DFT results

r2SCAN run on Ti2Bi [I4/mmm], at 8 GPa finished: V/N = 18.9 Å^3/atom
PBEsol run on Al2 Ru1 [I4/mmm] finished: V/N = 13.7 Å^3/atom